crystal & space group & system & method & remark & result \\
\hline
orthorhombic Au2O7Se2 & Pba2, #32 & self-trapped hole polaron & r2SCAN+rVV10 & - & energy gain upon self-trapping 0.26 eV; E_t − E_v 0.57 eV; distortion energy E_dist 0.31 eV; hopping barrier 0.09 eV \\
Ca4GeN4 & P21/c & self-trapped hole & DFT-r2SCAN & - & energy gain upon self-trapping 0.27 eV; E_t − E_v 0.84 eV; distortion energy E_dist 0.57 eV \\
orthorhombic LaV2O9I & Pbcm, #57 & electron trapped by its own lattice distortion & DFT-r2SCAN & - & energy gain upon self-trapping 0.63 eV; energy level below the conduction band minimum 1.41 eV; distortion energy E_dist 0.78 eV; hopping barrier 0.14 eV \\
orthorhombic ScYO3 & Pnma, #62 & electron trapped by its own lattice distortion & DFT-r2SCAN & - & energy gain upon self-trapping 0.47 eV; energy level below the conduction band minimum 1.33 eV; distortion energy E_dist 0.86 eV; hopping barrier 0.13 eV \\
aktashite (Hg3Cu6As4S12) & - & self-trapped hole polaron & DFT-r2SCAN & no self-trapped carrier was found & energy gain upon self-trapping 0.00 eV \\
trigonal BiI3 & P-31m, #162 & electron trapped by its own lattice distortion & r2SCAN+rVV10 & - & energy gain upon self-trapping 0.20 eV; energy level below the conduction band minimum 0.90 eV; distortion energy E_dist 0.70 eV; hopping barrier 0.11 eV \\
tetragonal MoCu2Se4 & P-42m, #111 & self-trapped hole polaron & r2SCAN+rVV10 & no self-trapped carrier was found & energy gain upon self-trapping 0.00 eV \\
orthorhombic Ca3SrGe2 & Pmc2_1, #26 & self-trapped hole polaron & DFT-r2SCAN & no self-trapped carrier was found & energy gain upon self-trapping 0.00 eV \\
antifluorite Li2O & - & self-trapped hole polaron & DFT-r2SCAN & - & energy gain upon self-trapping 0.48 eV; E_t − E_v 1.34 eV; distortion energy E_dist 0.86 eV \\
cubic AlRhFeTi & F-43m, #216 & self-trapped hole polaron & DFT-r2SCAN & no self-trapped carrier was found & energy gain upon self-trapping 0.00 eV \\
orthorhombic CuYBaSe3 & Cmcm, #63 & self-trapped hole polaron & r2SCAN+rVV10 & no self-trapped carrier was found & energy gain upon self-trapping 0.00 eV \\
Y6SeO12 & R-3 & self-trapped electron & DFT-r2SCAN & the carrier may be free & energy gain upon self-trapping 1.00 eV; energy level below the conduction band minimum 2.26 eV; distortion energy E_dist 1.26 eV \\
triclinic PbNa4O4 & P-1, #2 & electron trapped by its own lattice distortion & DFT-r2SCAN & no self-trapped carrier was found & energy gain upon self-trapping 0.00 eV \\
triclinic Ga4Sr3O9 & P-1, #2 & electron trapped by its own lattice distortion & DFT-r2SCAN & no self-trapped carrier was found & energy gain upon self-trapping 0.00 eV \\
C10H14Cu2I2N4Se2 & P21/c & self-trapped hole & r2SCAN+rVV10 & no self-trapped carrier was found & energy gain upon self-trapping 0.00 eV \\
trigonal SnBiSbO6 & P312, #149 & electron trapped by its own lattice distortion & DFT-r2SCAN & - & energy gain upon self-trapping 0.05 eV; energy level below the conduction band minimum 1.27 eV; distortion energy E_dist 1.22 eV; hopping barrier 0.05 eV \\